Calculated properties

Calculations on Mg$_2$ScAl$_3$O$_8$ (space group R-3m) with evGW0@r²SCAN yield a theoretical E$_{gap}$ of 7.56 eV.
Calculations on TaWRu4 (space group Cmmm) with HSE yield a DOS near E$_F$ (about ±0.2 eV) of 0.404 states/eV per atom.
With HISS, we obtain for TiCuAl$_6$ (space group P4/mmm) a softest optical mode frequency at q = 0 (negative if unstable) of 57.60 cm⁻¹.
Calculations on SrCaZrPbO6 (space group R3, #146) (+1.6% uniaxial strain along [1-100], other dimensions held) with GGA-PBEsol (remark: without LO-TO splitting) yield a highest phonon wavenumber at q = 0 (without LO–TO splitting) of 675 cm⁻¹.